the gas-phase dissociative electron attachment e⁻ + Ru(dmbd)(CO)2 → Ru(CO)2⁻ + dmbd (dmbd: 2,3-dimethylbutadiene) was studied in PBE0-D3(BJ)//ωB97X-D3(BJ) (remark: not checked against measurements), where its thermochemical threshold E_th(0 K) equals 1.43 eV.